Simulation summary

Calculations on Ni3Sb (Pmmn) with Eliashberg theory (on r²SCAN's linear response, with PBEsol's spin-orbit correction) yield a Sommerfeld coefficient γ (r2SCAN, SOC-corrected where applicable) of 8.28 mJ/(mol K²), a superconducting transition temperature from anisotropic Eliashberg theory in r2SCAN, including any correction for spin-orbit coupling of 0.0 K, an electron-phonon coupling constant λ of 0.23, an isotropic Eliashberg Tc (r2SCAN, SOC-corrected where applicable) of 0.0 K, a product λ⟨ω²⟩ of EPC constant and mean square phonon frequency in r2SCAN, with any SOC correction of 78 meV² and an Allen–Dynes logarithmic average frequency of 16.3 meV.
With HSE06, we obtain for Li2Cu5Si4O14 (P-1) a highest Γ-point phonon frequency without LO–TO splitting (HSE06) of 1026 cm⁻¹, a band strength A of the most intense infrared absorption with the HSE06 hybrid functional of 2159 km/mol per formula unit, a volume-normalised total infrared band strength at the HSE06 level of 57.33 km/mol per Å³ and a fraction of the total IR intensity in the strongest line (HSE06) of 14 %.
Calculations on a Cu5Sn(001) slab (C2/m) with r2SCAN yield an electron work function of 4.53 eV.
Calculations on HfZn2Ga (P4/mmm) with r²SCAN+rVV10, for the best-conducting or the mean polarisation (remark: above a zero of ε1 at 1.49 eV that is too damped to count) yield a lowest plasmon energy ħω_p (highest-conductivity or averaged polarization) of 14.78 eV.
Calculations on MgMnTe2 (P-4m2) with r²SCAN+rVV10 yield a cell volume per atom of 32.1 Å3/atom.
Calculations on Ti2V2O7 (P-1) with r2SCAN yield a shear modulus of 88 GPa and a modulus of elasticity in tension of 229 GPa.
Calculations on Ba3In2O6 (I4/mmm) with r2SCAN yield a r2SCAN phonon thermal conductivity in the a direction at room temperature from Boltzmann transport theory of 2.61 W/(m K), a BTE-calculated b-direction phonon thermal conductivity κph at room temperature in r2SCAN of 2.61 W/(m K), a lattice contribution to the c-axis thermal conductivity at room temperature from Boltzmann transport theory at the r2SCAN level of 1.89 W/(m K), a MFP below which phonons contribute 50% of κ_lat at room temperature (r²SCAN, BTE) of 10.2 nm, a κL (avg., isotopically pure, 300 K, r2SCAN-BTE) of 2.37 W/(m K) and a Γ_4ph/Γ_total of heat-carrying phonons at room temperature (r2SCAN, BTE) of 19.3 %.
Calculations on the (10-11) surface of Sr4Cd3Si5 (P63/mmc) with r2SCAN yield a surface energy σ of 0.72 J/m².
Calculations on Al8SiO14 (Cm) (temperature: 300) with r2SCAN yield a lattice contribution to the c-axis thermal conductivity at room temperature from Boltzmann transport theory at the r2SCAN level of 10.24 W/(m K).
Calculations on BaSiP2 (I-42d) (temperature: 300) with Boltzmann equation in r²SCAN yield an orientation-averaged phonon thermal conductivity at room temperature from r²SCAN Boltzmann transport calculations of 2.87 W/(m K), a lattice thermal conductivity along the least conductive direction at room temperature (BTE, r2SCAN) of 2.01 W/(m K), a max-to-min anisotropy ratio of the phonon thermal conductivity at room temperature from r²SCAN BTE calculations of 1.64, a mean phonon Γ/ω at room temperature (r2SCAN BTE) of 1.99 % and a coherence fraction κC/(κP + κC) at room temperature from r2SCAN BTE calculations of 4.82 %.
Calculations on Ni2SiO4 spinel with Boltzmann equation in the hybrid HSE06 yield a coherence fraction κC/κL at room temperature (HSE06, BTE) of 1.62 % and an average phonon linewidth as a percentage of frequency at room temperature from a BTE calculation at the HSE06 level of 1.00 %.
With AMSET without the carriers' screening of phonons (r²SCAN's bands fitted to HSE06's, with spin-orbit coupling), we obtain for AgGaGeS4 (I-4) a polar optical phonon (POP) fraction of intrinsic hole scattering at 600 K of 91 %, a best-to-worst-axis S²σ ratio at 600 K from AMSET, at the hole concentration that maximises the best-axis S²σ of 1.3, an AMSET best-axis power factor S²σ at optimal hole doping at 600 K of 7.2 μW/(cm K²), a p-type conductivity at p = 10¹⁹ cm⁻³ and 600 K (AMSET) of 2 S/cm and a μp from AMSET at 600 K and 10¹⁹ holes/cm³ of 1 cm²/Vs.